DFT results

rhombohedral P4N3Cl11 (R3), O_N center, 1 in 6
functional: r2SCAN+rVV10
total magnetization of the cell: 1 μB
largest local magnetic moment (spin contribution): 0.215 μB

orthorhombic Ta2O5 (Cmmm), Bi_Ta center, 8.33% Bi
functional: HISS+SOC
computed largest energy gap near the Fermi level: 4.372 eV
computed energy separation between the highest filled and lowest empty states: 4.372 eV
measured: undoped Ta2O5 (phase not stated): band gap = 4.0 eV

trigonal Ta2WCo9 (P-3m1)
functional: PET-OMat-S (machine-learned potential)
lowest zone-centre optic mode frequency (negative when imaginary): 97.17 cm-1

WGeAs (C2/m), (100) surface, 12.0 Å film
functional: DFT (r2SCAN)
work function: 4.9 eV

triclinic CuB2SnO6 (P-1)
functional: DFT (r2SCAN)
unit-cell parameter a: 4.659 Å
length of lattice vector b: 4.694 Å
length of lattice vector c: 5.507 Å

rhombohedral In2CrAlO6 (R3)
functional: DFT (PBEsol)
incompressibility: 185 GPa

monoclinic Ta2NiSi2 (C2/m)
functional: MACE-MPA-0 (machine-learned potential)
G_VRH: 137.4 GPa
E_VRH: 344.5 GPa
Poisson's ratio (Voigt–Reuss–Hill average): 0.254
longitudinal wave speed cL in a polycrystal: 6.060 km s⁻¹
polycrystalline shear wave velocity: 3.480 km s⁻¹
elastic-constant Debye temperature TD: 477.9 K

trigonal Y3SeS2 (P-3m1), Sc_Y center (next to 6 S), 1 in 12
functional: DFT (r2SCAN)
energy of substitution: 0.5 eV

orthorhombic GaAl2PAs2 (Immm)
functional: DFT (r2SCAN)
density of states within about 0.2 eV of the Fermi energy: 0.377 states/eV per atom

Au3Ag3Al2 (P-62m), Cu substituting for Au, 1 in 9
functional: r2SCAN+SOC
density of states within about 0.4 eV of the Fermi energy: 0.207 states/eV per atom

monoclinic LaZrTe3 (C2/m), (110) slab, 7.8 Å film
functional: DFT (r2SCAN)
average distance from each atom to its closest neighbor: 2.913 Å
film thickness t from the outermost nuclear positions: 7.691 Å
shortest nearest-neighbor distance: 2.726 Å

Au8Al3 (R-3c), Pb substituting for Al (site 3 of 3), 1 in 12
functional: DFT (r2SCAN)
density of states within about 0.4 eV of the Fermi energy: 0.206 states/eV per atom